With transition-state theory on RPBE//r²SCAN+rVV10, we obtain for the etch step (*O)2SiF2 + CH2F2(g) → (*O)SiF3 + *OCH2F (CH2F2 breaking the Si-O back bond; once the site has reacted with 1 HF) on hydroxylated (101) face of α-cristobalite (SiO2) bearing 4.9 Q³ silanols per nm² (1.63 nm² cell) (remark: r2SCAN+rVV10 missed its lab check on barriers) a base-10 logarithm of the reaction rate in s⁻¹ per unoccupied site, starting from the gaseous reactant at 1 Torr and 25 °C of -43.5, a base-10 logarithm of the reaction rate in s⁻¹ per unoccupied site, starting from the gaseous reactant at 1 Torr and 250 °C of -24.3 and a base-10 logarithm of the reaction rate in s⁻¹ per unoccupied site, starting from the gaseous reactant at 1 Torr and 600 °C of -13.8.
Calculations on the reaction Si2H6(g) → SiH3* + SiH3* (dissociative adsorption) at the two atoms of one dimer (bare Si and bare Si) on otherwise H-covered Si(001)-2×1 (2.36 nm² cell) with transition-state theory on HSE06-D3(BJ)//r²SCAN+rVV10 (remark: r2SCAN+rVV10 missed its lab check on barriers) yield a log₁₀ of the rate of crossing the barrier from the gas, per free site, in s⁻¹, at p = 1 Torr and T = 400 °C of 2.4, a log₁₀ of the rate of crossing the barrier from the gas, per free site, in s⁻¹, at p = 1 Torr and T = 600 °C of 2.5, a log₁₀ of the rate of crossing the barrier from the gas, per free site, in s⁻¹, at p = 1 Torr and T = 800 °C of 2.5, a log₁₀ of the rate of crossing the barrier from the gas, per free site, in s⁻¹, at p = 1 Torr and T = 1000 °C of 2.6, a lg(k/s⁻¹), adsorbed state → TS, at 400 °C of 8.9 and a lg(k/s⁻¹), adsorbed state → TS, at 600 °C of 9.8.